First-principles data

Task: estimate the r²SCAN+rVV10 result for a surface Ni atom (bonded to H and 4 Si, and to Al of the adsorbate; 0.2 Å above the adsorbate-free surface's top heavy atom) beside reacted AlMe3 (split into C2H6Al (on Ni and Si) and CH3 (on Si)) on bare NiSi(010), in the setting Pnma, whose b is the shortest axis (coverage 0.89 per nm²) (remark: the thin slab distorts; the surface is metastable, as it has a lower form; other products may be lower).
Answer: Ni-H bond distance 1.59 angstrom, distance from Ni to its nearest bonded Si neighbour 2.23 angstrom, maximum Ni–Si bond length 2.35 angstrom and surface–adsorbate Ni–Al bond length 2.48 angstrom